First-principles data

r2SCAN predicts that Sn2MgO3 (Pmn21) (-1% biaxial strain in the (001) plane) has a strong-absorption onset (α = 10 μm⁻¹) of 1.993 eV, a 589 nm reflectivity of 25.75 %, a refractive index n (λ = 589 nm) of 2.882, an optical constant k at λ = 589 nm of 0.674, a refractive index n (λ = 193 nm) of 1.746 and an optical constant k at λ = 193 nm of 0.980.
r2SCAN gives BiCa2O6Sb (R-3) a strong-absorption onset (α = 10 μm⁻¹) of 3.525 eV, a 589 nm reflectivity of 14.57 %, a refractive index n (λ = 589 nm) of 2.235, an optical constant k at λ = 589 nm of 0.000, a refractive index n (λ = 193 nm) of 1.918 and an optical constant k at λ = 193 nm of 0.985.
r2SCAN+D3(BJ) gives alpha-O2Se (uniaxially strained by -3.6% along [100], zero transverse strain) a strong-absorption onset (α = 10 μm⁻¹) of 4.350 eV, a 589 nm reflectivity of 13.76 %, a refractive index n (λ = 589 nm) of 2.179, an optical constant k at λ = 589 nm of 0.000, a refractive index n (λ = 193 nm) of 2.015 and an optical constant k at λ = 193 nm of 1.299. Measurements on unstrained O2Se (P42/mbc) find a refractive index of 1.76 (at 589 nm).
r2SCAN predicts that BiAsO4 (I41/amd) has a strong-absorption onset (α = 10 μm⁻¹) of 4.047 eV, a 589 nm reflectivity of 13.92 %, a refractive index n (λ = 589 nm) of 2.190, an optical constant k at λ = 589 nm of 0.000, a refractive index n (λ = 193 nm) of 2.160 and an optical constant k at λ = 193 nm of 1.107. Measurements on BiAsO4 (tetrarooseveltite, scheelite type, I41/a) find a refractive index of 2.2 (at 589 nm, mean index).
r2SCAN predicts that CaPbTe2 (P4/mmm) has a strong-absorption onset (α = 10 μm⁻¹) of 1.748 eV, a 589 nm reflectivity of 52.68 %, a refractive index n (λ = 589 nm) of 5.506, an optical constant k at λ = 589 nm of 2.053, a refractive index n (λ = 193 nm) of 1.183 and an optical constant k at λ = 193 nm of 2.032.
HSE06 predicts that MgZnBiSbN4 (Pc) (+1% biaxial strain in the (001) plane) has a strong-absorption onset (α = 10 μm⁻¹) of 2.426 eV, a 589 nm reflectivity of 27.82 %, a refractive index n (λ = 589 nm) of 3.232, an optical constant k at λ = 589 nm of 0.001, a refractive index n (λ = 193 nm) of 2.169 and an optical constant k at λ = 193 nm of 1.536.
SCAN+rVV10 predicts that ordered Cd0.75Zn0.25S (R-3m) has a strong-absorption onset (α = 10 μm⁻¹) of 2.835 eV, a 589 nm reflectivity of 27.53 %, a refractive index n (λ = 589 nm) of 3.207, an optical constant k at λ = 589 nm of 0.041, a refractive index n (λ = 193 nm) of 1.672 and an optical constant k at λ = 193 nm of 1.950.
r2SCAN gives AgNbO6W (P-421m) a strong-absorption onset (α = 10 μm⁻¹) of 3.060 eV, a 589 nm reflectivity of 20.74 %, a refractive index n (λ = 589 nm) of 2.673, an optical constant k at λ = 589 nm of 0.000, a refractive index n (λ = 193 nm) of 1.655 and an optical constant k at λ = 193 nm of 1.192.
HSE06 predicts that C4CsCu2K (P4/mmm) (at the lattice parameters of KRbCu2C4) has a strong-absorption onset (α = 10 μm⁻¹) of 2.927 eV, a 589 nm reflectivity of 12.15 %, a refractive index n (λ = 589 nm) of 2.070, an optical constant k at λ = 589 nm of 0.000, a refractive index n (λ = 193 nm) of 1.262 and an optical constant k at λ = 193 nm of 0.387.
r2SCAN predicts that Bi2CN2O2 (P-3m1) has a strong-absorption onset (α = 10 μm⁻¹) of 2.845 eV, a 589 nm reflectivity of 21.39 %, a refractive index n (λ = 589 nm) of 2.721, an optical constant k at λ = 589 nm of 0.000, a refractive index n (λ = 193 nm) of 1.618 and an optical constant k at λ = 193 nm of 1.697.
PBEsol gives AlBiO3 (C2/m) (+2% biaxial strain in the (001) plane, other dimensions held) a strong-absorption onset (α = 10 μm⁻¹) of 3.277 eV, a 589 nm reflectivity of 19.37 %, a refractive index n (λ = 589 nm) of 2.572, an optical constant k at λ = 589 nm of 0.000, a refractive index n (λ = 193 nm) of 1.888 and an optical constant k at λ = 193 nm of 1.533.
PBE0 gives S3Y2 (Fddd) a strong-absorption onset (α = 10 μm⁻¹) of 4.225 eV, a 589 nm reflectivity of 15.81 %, a refractive index n (λ = 589 nm) of 2.321, an optical constant k at λ = 589 nm of 0.000, a refractive index n (λ = 193 nm) of 2.531 and an optical constant k at λ = 193 nm of 0.818. When S3Y2 (P21/m) is measured, the refractive index is 2.61 (at 589 nm, only one index listed).
r2SCAN gives Br3Cl4Cs4ISn2 (Amm2) (remark: doubtful: the k-mesh, or the interpolation on it, may be too coarse) a strong-absorption onset (α = 10 μm⁻¹) of 2.086 eV, a 589 nm reflectivity of 18.85 %, a refractive index n (λ = 589 nm) of 2.406 and an optical constant k at λ = 589 nm of 0.508.
HSE06 gives chalcopyrite GeMgP2 (biaxial ε∥ = +2%, (001) plane) a strong-absorption onset (α = 10 μm⁻¹) of 3.003 eV, a 589 nm reflectivity of 25.98 %, a refractive index n (λ = 589 nm) of 3.079, an optical constant k at λ = 589 nm of 0.000, a refractive index n (λ = 193 nm) of 2.152 and an optical constant k at λ = 193 nm of 2.480.
LAK gives AgF3Li2 (P-3m1) (P = 3 GPa) (remark: doubtful: the cell isn't fully relaxed) a strong-absorption onset (α = 10 μm⁻¹) of 4.426 eV, a 589 nm reflectivity of 6.692 %, a refractive index n (λ = 589 nm) of 1.698, an optical constant k at λ = 589 nm of 0.000, a refractive index n (λ = 193 nm) of 1.597 and an optical constant k at λ = 193 nm of 0.595.
HSE06+D3(BJ) predicts that HfS4Se6Sn4 (P3m1) has a strong-absorption onset (α = 10 μm⁻¹) of 2.498 eV, a 589 nm reflectivity of 28.98 %, a refractive index n (λ = 589 nm) of 3.328, an optical constant k at λ = 589 nm of 0.108, a refractive index n (λ = 193 nm) of 2.629 and an optical constant k at λ = 193 nm of 2.323.